Simulation summary

formula  system  functional  remark  result
initially bare Si(100), with buckled dimers (p(2×2)), after adsorbing 6.8 Br per nm²  1.18 nm² cell  r2SCAN+rVV10  this method missed its lab check on level shifts  highest occupied level of the slab (relative to vacuum) -5.92 eV; lowest unoccupied level of the slab (relative to vacuum) -4.66 eV
α-cristobalite SiO₂(101) with a single-silanol density of 4.9 nm⁻²  reaction O-SiHCl2* + H → O-SiHCl* + HCl (ligand's removal by a hydrogen atom; following O-H* + SiHCl3 → O-SiHCl2* + HCl; the grafted Si is bonded to one O of the surface), in-plane supercell area of 1.63 nm²  r2SCAN+rVV10  -  highest occupied level of the slab (before the step, relative to vacuum) -8.08 eV; lowest unoccupied level of the slab (before the step, relative to vacuum) -1.37 eV; change in the cell's outward dipole (at the transition state, from the surface before the step) 0.01 e Å
H/Ge(100)-(2×1) with H-Ge-Ge-H dimers  etch step (*Ge)2(*GeH)GeH + HF(g) + H2O(g) → (*Ge)(*GeH)GeHF + *GeH + H2O(g) (HF breaking the Ge-Ge back bond, with H2O as the proton's relay), simulation cell of 1.28 nm²  r2SCAN+rVV10  its k-points omit Γ, so the gap may be too wide  highest occupied level of the slab (before the step, relative to vacuum) -4.93 eV; lowest unoccupied level of the slab (before the step, relative to vacuum) -3.54 eV; highest occupied level of the slab (after the step, with any gaseous product gone, relative to vacuum) -5.19 eV
β-Si3N4(0001) with 6.0 NH2 and 6.0 NH per nm², after adsorbing 1.3 HCl per nm²  1.50 nm² cell  r2SCAN+rVV10  -  highest occupied level of the slab (relative to vacuum) -5.95 eV; lowest unoccupied level of the slab (relative to vacuum) -1.42 eV
Si₀.₅Ge₀.₅(100)(2×1) with two H per dimer (one on each atom)  etch step (*Ge)2(*GeH)SiH + F2(g) → (*Ge)(*GeH)SiHF + *GeF (F2 breaking the Si-Ge back bond), Si center, neighbors before reaction H (1.49 Å), Ge (2.38 Å), Ge (2.39 Å) and Ge (2.45 Å), scission of the 2.39 Å bond, 1.22 nm² cell  r2SCAN+rVV10  its k-points omit Γ, so the gap may be too wide; one random arrangement of the alloy  highest occupied level of the slab (before the step, relative to vacuum) -5.06 eV; lowest unoccupied level of the slab (before the step, relative to vacuum) -3.38 eV; highest occupied level of the slab (after the step, with any gaseous product gone, relative to vacuum) -5.39 eV; lowest unoccupied level of the slab (after the step, with any gaseous product gone, relative to vacuum) -3.63 eV